## AlBr adsorbed on Al-terminated γ-TiAl(110)
r2SCAN+rVV10//rev-vdW-DF2 results
remark: the same calculation in rev-vdW-DF2 missed its lab check; the slab's lower magnetic state isn't used
ΔE_ads (negative for stable adsorption): -2.86 eV
formation energy (reference species: Al(s), HBr(g), H2(g)): -2.12 eV

## gallium zinc oxide (amorphous, 2 Ga per 1 Zn), O atom (bonded to 3 Ga at 1.84 to 1.99 Å), quenched structure 1, no defects
HSE06 on r2SCAN geometries results
remark: such values missed their lab check; a learned potential made the glass
oxygen-17 quadrupolar coupling C_Q: 6.91 MHz

## Zr substituting for Hf at the 180° domain wall on (010) in ferroelectric orthorhombic (Pca2_1) HfO2, with the tetragonal pattern reversed and the polar layers in register, which is locally Pbca, at +1% biaxial strain across the polar axis, charge 0, defect at (0, 0, 0) of the non-polar parent's cell, one defect per 53 Å² of wall
r2SCAN+rVV10 results
shortest Zr bond length at the most stable site at the domain wall: 2.05 angstrom
Zr Bader charge at the energetically favored wall site: 2.70 e
d_min(Zr) in the preferred domain: 2.04 angstrom
AIM charge of Zr (Bader partitioning) in the domain of lowest energy: 2.70 e

## GaPtZr (P-62m), r2SCAN lattice parameters and atomic positions
PBEsol + Boltzmann transport with a constant mean free path results
remark: the same calculation in r2SCAN missed its lab check; so anisotropic that a polycrystal's value can lie far from the mean; numerically unsure, as it hardly conducts in one direction
apparent charge-carrier density from the modulus of the mean Hall constant at 295 K: 2.05 ×10²² cm⁻³

## [Hf(NO2)(OH)3(H2O)2]⁰(aq), distorted octahedral, singlet, ligand bound by 1 O; ligand, in any protonation state: nitrite
ωB97M-V/SMD//B3LYP-D4 with no outer waters results
IAO charge on Hf: 1.71 e
partial charge of the coordinated NO2 group in the intrinsic atomic orbital basis: -0.64 e
mean net charge per inner-sphere water molecule in the intrinsic atomic orbital basis: 0.15 e
IAO group charge averaged over the hydroxide ligands: -0.46 e
most positive H atomic charge (IAO): 0.441 e

## Co on Cu sites at the (211) twin boundary in θ-CuAl2, solute replacing Cu at 2.8 Å from the GB plane, coverage of 1 atom per 0.74 nm²
r2SCAN results
remark: not checked against measurements
segregation energy from substitutional solution in the CuAl2 bulk (negative when the solute is bound): -0.25 eV

## diamond cubic Si, Te_Si–C_Si complex, charge state +1, C_3v symmetry
PBEsol at r2SCAN's lattice results
C–Si separation averaged over 3 neighbours of the defect's carbon atom (64-site supercell, single-k-point sampling): 1.910 angstrom

## anatase (O2Ti), Cu_Ti, charge -2, spin 1/2, about C2v symmetry, nucleus: Ti with 6 O at 1.83 to 2.02 Å, 2.99 Å from the atom with the most spin, mean of 4 alike
HSE06 results
remark: hardly checked against measurements for such a metal
smallest-magnitude principal value of the ⁴⁷Ti hyperfine tensor: 0.07 MHz
⁴⁷Ti principal hyperfine coupling constant (intermediate in magnitude): 0.43 MHz
⁴⁷Ti hyperfine matrix eigenvalue with the largest absolute value: 0.58 MHz
core correction A1c to the isotropic ⁴⁷Ti HFCC: -0.06 MHz

## Lu-doped zinc-blende GaN (41.7% of cations replaced), zero pressure, one Ga28Lu20N48 SQS
PBEsol results
remark: not checked against measurements
energy difference from the wurtzite phase, E − E_wurtzite: 69.0 meV per formula unit

## tetragonal (P42/nmc) ZrO2 with Si on 6.25% of the cation sites, clamped to the polar phase's (111) plane at +1% biaxial strain, in its own lowest orientation, one quasi-random Zr30Si2O64 cell
r2SCAN+rVV10 results
remark: the tetragonal cell is distorted, and is tetragonal only on average
cell volume per cation: 33.74 Å3
half the trace of the in-plane stress tensor (tensile positive): 0.9 GPa

## Co (P6_3/mmc), cleavage through a sheet of interstitial H in the (0001) plane, 38.25 H atoms/nm² (2 per primitive in-plane cell), charge-neutral supercell, cleaved between atomic layers 1.98 Å apart
r2SCAN+rVV10 on rescaled PBEsol geometries results
E_seg per H atom (bulk → relaxed cleavage surface, negative values weaken cohesion): -0.61 eV
relative change in relaxed work of separation with respect to the pure crystal: -72.5 %

## gas-phase reaction SiF3CH3 → CH3 + SiF3
a collision-limit estimate on r2SCAN-D4//PBE0-D3(BJ) with Lindemann falloff results
remark: not checked against measurements
log10(k_max / s⁻¹) at 300 °C in 100 Pa N2, with k_max an upper bound on the rate constant: -17.8

## bare Cu(111), N atom (bonded to 2 H and N, and to Cu of the surface; one of 2 alike) of intact adsorbed N2H4, coverage 1.14 per nm²
r2SCAN+rVV10 results
bond length d(N-H): 1.02 angstrom
internuclear distance of the nitrogen-nitrogen bond: 1.45 angstrom
N(adsorbate)-Cu(surface) bond distance: 2.15 angstrom
vertical distance above the highest heavy atom of the adsorbate-free surface: 2.1 angstrom

## amorphous InGaZnO4 (cooled at 270 K/ps), O atom (bonded to 1 In, 2 Ga and 1 Zn; 2.71 Å from the defect) at an O vacancy holding one H (charge +1; as H on metal; the missing O was bonded to 2 In, 1 Ga and 1 Zn; nearest metals In at 2.0 Å, Zn at 2.2 Å, In at 2.8 Å, Ga at 3.3 Å and Ga at 3.5 Å)
r2SCAN results
remark: such values missed their lab check; a learned potential made the glass; includes a lasting rearrangement of the glass
oxygen-17 quadrupolar coupling C_Q: 1.36 MHz
η (EFG): 0.05

## cyclo[C(CHC)CHCHCHCH]_ad → CHCHCHC(CH)CHC_ad on the (0001) surface of Ru
harmonic transition-state theory on RPBE//rev-vdW-DF2 results
log10 k_fwd (s⁻¹) at 200 °C: 2.5
log10 k_fwd (s⁻¹) at 300 °C: 4.3
log10 k_fwd (s⁻¹) at 400 °C: 5.5
decadic logarithm of the backward rate coefficient in s⁻¹ at 300 °C: 7.6

## clean Si(001)-2×1, with its top layer of Sb, reaction Ga (adatom) + Sb (top layer) → Ga (top layer) + Sb (adatom) (incorporation of an adatom), 2.36 nm² cell
r2SCAN+rVV10 results
mean length of the Ga atom's bonds to the host (as an adatom): 2.67 Å
mean length of the Ga atom's bonds to the host (in the top layer): 2.42 Å